[HSE06] tetragonal CLu4S3 [I4/mmm], keeping the Sc4CS3 lattice: calculated bandgap energy = 0.00 eV